{"compound": "FeB-type YCu", "space_group": "Pnma, #62", "method": "r2SCAN", "volume [Å³/atom]": 21.5}
{"compound": "Ge1 Pb1 Se4 Tl2", "space_group": "I-42m, #121", "method": "r2SCANh", "volume [Å³/atom]": 29.4}
{"compound": "H5 Ni2 Pt1", "space_group": "I-4m2, #119", "method": "r2SCAN", "volume [Å³/atom]": 6.7}
{"compound": "F6 Fe1 Li1 Ni1", "space_group": "Cm, #8", "method": "PBE", "volume [Å³/atom]": 11.4}